[HSE06-D3(BJ)//r2SCAN+rVV10] α-quartz SiO₂(101̄0) with a vicinal silanol density of 7.6 nm⁻², etch step (*O)3SiF + HF(g) → (*O)2SiF2 + *OH (HF breaking the Si-O back bond, with a neighbouring group of the surface as the proton's relay), 1.31 nm² supercell (remark: not checked against measurements): reactant adsorption energy (negative if bound) = -0.66 eV, E(product) − E(separated reactants) = -0.30 eV
[DFT-PBEsol] cubic BAs (space group F4̄3m, no. 216), Ti at the B position, charge state -1, 2 unpaired electrons, off-site Ti resembling a vacancy-interstitial pair (remark: from a small supercell, whose images affect the defect strongly): length of each of the 3 shortest Ti–B contacts, counting neighbors of Ti and of its unrelaxed position = 2.17 Å, length of each of the 3 shortest Ti–As contacts, counting neighbors of Ti and of its unrelaxed position = 2.41 Å, Ti–As distance (4th to 6th nearest As among the neighbors of Ti and of its initial site) = 2.57 Å, interatomic distance between Ti and the 7th nearest of the arsenic atoms neighboring it or its starting position = 3.96 Å
[DFT (r2SCAN)] an O vacancy near the interface of amorphous HfO2 on amorphous Al2O3, 5.5 Å into the amorphous HfO2 from interface 1, at a site bonded to 3 Hf (remark: one site in one model; the glass itself may hold the carrier; not converged with the cell's size; a lower structure may be missing; the same calculation in HSE06 missed its lab check): (+2/0) charge transition level above the a-HfO₂ VBM = 3.57 eV
[harmonic transition-state theory on r2SCAN+rVV10//rev-vdW-DF2] the reaction Ti(CH3)Cl3* → Ti(CH2)Cl3* + H* on Si-terminated C54-TiSi2(111) precovered with 17.6 Ti per nm², 1.36 nm² cell (remark: the same calculation in rev-vdW-DF2 missed its lab check on clean surfaces' barriers; the program warned about an electronic state; it may split as it lands; may be too fast, as any rise to the separated fragments isn't counted): log10(kf/s⁻¹) at 200 °C = 9.8, log10(kf/s⁻¹) at 300 °C = 10.3, log10(kf/s⁻¹) at 400 °C = 10.7
[CCSD(T)//ωB97X-D3(BJ)] gas-phase dissociative electron attachment e⁻ + ZrCp(NH2)2 → Zr(NH2)2 + Cp⁻ (remark: not checked against measurements; a ground state's spin is unsure): 0 K thermochemical threshold energy = 2.88 eV
[HSE06 on r2SCAN geometries] amorphous In-Ga oxide (In:Ga = 1:2), Ga atom (bonded to 4 O at 1.82 to 1.87 Å), defect-free, quenched sample 6 (remark: such values missed their lab check; a learned potential made the glass): C_Q(⁷¹Ga) = -19.9 MHz
[a collision-limit estimate on CCSD(T)//PBE0-D3(BJ)] the gas-phase reaction Fe(CO)4(PF3) → Fe(CO)3(PF3) + CO (remark: not checked against measurements): common logarithm of an upper bound on the high-pressure-limit rate constant in s⁻¹ at 200 °C = -0.6, common logarithm of an upper bound on the high-pressure-limit rate constant in s⁻¹ at 300 °C = 2.9
[DFT (r2SCAN)] Ni solute at the CSL-matched Mo(110)‖Ti(0001) interface, substitution on the most open Mo site at one solute atom per 1.05 nm², 15:14 surface-cell supercell, twisted 0.4°, Ti strained by 1.4% and -0.6% (remark: not checked against measurements; an idealized interface, with no sites tried inside the Ti; the partner has distorted; may depend strongly on the coverage): solute binding energy relative to a substitutional site in bulk Mo, negative if bound = -0.55 eV
[r2SCAN molecular dynamics] initially adsorbate-free Cu(110) slab with Cl added at an areal density of 8.4 nm⁻², recoil ejection of CuCl from the surface, outward-normal kick to the whole CuCl group incl. shared ligands, 7 Cu-Cu, 1 Cu-Cl and 2 Cl-Cu bonds to the surface, Cu 1.82 Å below the highest atom, 0.72 nm² cell, 0 K, single trajectory at 5.587 eV recoil: restoring force on CuCl at 16.34 fs = 2.12 eV/Å, restoring force on CuCl at 33.98 fs = 1.32 eV/Å, restoring force on CuCl at 51.83 fs = 0.80 eV/Å, restoring force on CuCl at 71.16 fs = 0.76 eV/Å, restoring force on CuCl at 91.88 fs = 0.88 eV/Å, restoring force on CuCl at 114.77 fs = 0.93 eV/Å
[r2SCAN on HSE06 geometries] ordered Hf₀.₅Zr₀.₅O₂ (space group Pc, no. 7), complex of F at the O position and W at the Hf position, polar orthorhombic phase, Hf and Zr in alternate (001) planes, charge +1, spin 1, on the O site with 2 Hf and 1 Zr at a mean 2.11 Å, about C1 symmetry, nucleus: Hf with 7 O at 2.03 to 2.24 Å, 3.42 Å from the atom with the most spin: site spin magnetisation (Voronoi-cell integration) = 0.005 electrons
[optB88-vdW//rev-vdW-DF2] Mo(CH₂CHCH₂)₃(CH₂CHCH)* → Mo(CH₂CHCH₂)₃* + CH₂CHCH* on Mo(110) precovered with 9.1 O atoms/nm², 1.75 nm² surface supercell (remark: this method puts whole depositions too far uphill): reaction energy relative to isolated adsorbed species, without coadsorbate interactions = -0.67 eV
[DFT (r2SCAN)] TiO₂ (space group P4₂/mnm, no. 136), rutile structure, shear on the (010) plane in the [001] direction, remaining stresses relaxed to zero: ρv² of the slowest elastic wave under 1.4% shear strain = 45.9 GPa